Pd$_5$Pt$_3$ (space group R-3m) by PET-OMAD-S (machine-learned potential) (remark: without LO-TO splitting) -> highest optical phonon frequency at Γ 239 1/cm
O$_5$SW$_2$ (space group P4mm), (110)-plane biaxial strain: +0.5% by PBE0 (remark: without LO-TO splitting) -> highest optical phonon frequency at Γ 1085 1/cm